Crystal; Symmetry; System; Method; Remark; Surface energy [J/m2]
CsO3(001) surface; P21/c; slab thickness = 7.7 Å; LDA; doubtful: it includes the strain energy of another functional's geometry; 0.2
Zr3As2(001) surface; Pnma; slab thickness = 10.1 Å; LDA; doubtful: it includes the strain energy of another functional's geometry; 2.1
YRu4Sn6(001) surface; I-42m; slab thickness = 9.8 Å; MACE-MPA-0 (machine-learned potential); -; 1.1
Pd8CuGe2; Immm; (001) surface, 11.5 Å film; SOGGA; doubtful: it includes the strain energy of another functional's geometry; 1.8
Ni6Zn2C; Fm-3m; (111) surface, 12.5 Å film; PBEsol; -; 2.2
InGaO2(10-10) surface; R-3m; slab thickness = 3.5 Å; HISS; -; 1.2
Sr5SSe4; I4/mmm; (100) surface, 6.5 Å film; rMS-RPBEl; doubtful: it includes the strain energy of another functional's geometry; 0.7
HfGeO4; P21212; (010) surface, 10.0 Å film; r2SCAN; -; 1.4